Calculated properties

ZrW2O8 in P-3m1 / vdW-DF-C09 (remark: doubtful: it includes the strain energy of another functional's geometry) / E_form -2.61 eV atom⁻¹
Ca2Zn4B4ON in Cmmm / BEEF-vdW / E_form -0.39 eV atom⁻¹
FeMnO3 in R-3 / optPBE-vdW / E_form -1.72 eV atom⁻¹
Mo4N3 in R-3m / r2SCAN+SOC (remark: doubtful: it includes the strain energy of another functional's geometry) / E_form -0.17 eV atom⁻¹
Zr2MoPt in Fm-3m / PET-OMAD-S (machine-learned potential) / E_form -0.54 eV atom⁻¹
TiRh7 in Fm-3m / vdW-DF3-opt1 / E_form -0.35 eV atom⁻¹
KLiO in Cmce / r2SCAN / E_form -1.57 eV atom⁻¹
BaScAl in P4/nmm / revTPSS / E_form -0.13 eV atom⁻¹
YAuSTe in R-3m / LDA / E_form -1.12 eV atom⁻¹
LaHfPd2 in P4/mmm / PBEsol / E_form -0.67 eV atom⁻¹
Ga3Al5Sb8 in R3m / r2SCAN+rVV10 (remark: doubtful: it includes the strain energy of another functional's geometry) / E_form -0.22 eV atom⁻¹
Zr3Pt2LiZn3 in P-62m / PET-OMAD-S (machine-learned potential) / E_form -0.63 eV atom⁻¹
ScAlNAs in R3m / PBEsol / E_form -0.78 eV atom⁻¹
MgMoCu2 in P4/mmm / LAK (remark: doubtful: it includes the strain energy of another functional's geometry) / E_form 0.17 eV atom⁻¹
BaSrCa2Si2 in Pmn2_1 / optB88-vdW (remark: doubtful: it includes the strain energy of another functional's geometry) / E_form -0.53 eV atom⁻¹
TlIn4Cl2Br3 in C2/m / optB88-vdW / E_form -1.06 eV atom⁻¹